In₂GaSbAs₂ (P3m1, No. 156), substitutional Si on the Ga site (next to 3 As and 1 Sb), site fraction 1/6 by MACE-MPA-0 (machine-learned potential) -> ΔE_sub 1.15 eV
Li-Mg-Bi compound Li₂MgBi (P4/mmm, No. 123), substitutional Pb on the Bi site, site fraction 1/8 by r2SCAN -> ΔE_sub 0.70 eV
cobalt copper indium antimonide CoCuInSb (Pmn2₁, No. 31), substitutional Hg on the In site, site fraction 1/8 by PET-OMAD-S (machine-learned potential) -> ΔE_sub 0.61 eV
titanium aluminum oxide TiAlO₃ (R3̄, No. 148), substitutional Pb on the Ti site, site fraction 1/8 by r2SCAN (remark: doubtful: it includes the strain energy of another functional's geometry) -> ΔE_sub 5.83 eV
copper aluminum telluride CuAlTe₂ (I4̄2d, No. 122), substitutional Ga on the Al site, site fraction 1/8 by AM05 (remark: doubtful: it includes the strain energy of another functional's geometry) -> ΔE_sub 0.13 eV
ordered Cd₀.₅Zn₀.₅TiO₃ (R3, No. 146), substitutional Ga on the Zn site, site fraction 1/4 by PET-OMat-S (machine-learned potential) -> ΔE_sub -0.23 eV
ZrSiS (P4/nmm, No. 129), substitutional Se on the S site, site fraction 1/8 by PBE (remark: doubtful: it includes the strain energy of another functional's geometry) -> ΔE_sub 0.53 eV
ordered Sc₀.₅Al₀.₅N (P3m1, No. 156), substitutional Se on the N site (site 2 of 6), site fraction 1/18 by r2SCAN -> ΔE_sub 3.86 eV
GeBi2Sb2Te7 (P3m1), Ti substituting for Sb (site 2 of 2), 1 in 6 by PET-OMat-S (machine-learned potential) (remark: doubtful: it includes the strain energy of another functional's geometry) -> ΔE_sub -1.13 eV
ordered Ga₀.₇₅Al₀.₂₅N (P3m1, No. 156), substitutional C on the N site (site 1 of 4), site fraction 1/16 by PET-OMat-S (machine-learned potential) -> ΔE_sub 3.87 eV
MgZnO2 (Amm2), Al substituting for Zn (site 3 of 3), 1 in 6 by PBEsol -> ΔE_sub -1.60 eV
Cd₃Hg₃STe₅ (Cm, No. 8), substitutional Bi on the Hg site (site 1 of 3), site fraction 1/9 by RPBE (remark: doubtful: it includes the strain energy of another functional's geometry) -> ΔE_sub 0.89 eV